rev-vdW-DF2 predicts that atomic H coadsorbed with Cp on Rh(111) (Cp preadsorbed at 2.5 per nm²) (periodic surface cell of 1.57 square nanometres) has a shortest bond from adsorbate H to surface Rh of 1.83 Å.